First-principles data

CuIn₅ (P4/mmm, tetragonal), -4.5% equibiaxial strain in (100) by r2SCAN+D3(BJ)-ATM → calculated band gap 0.00 eV
Pb₂CdHgSe₄ (I4̄2m, tetragonal) by HSEsol → calculated band gap 0.92 eV
NaAl₂S₃I (Cm, monoclinic), at the lattice parameters of AgAl₂S₃I by PBEsol → calculated band gap 2.08 eV
Sn₂TeSe₆ (P3̄1m, trigonal), at the lattice parameters of Sn₂TeS₆ by r2SCAN+D3(BJ) → calculated band gap 0.00 eV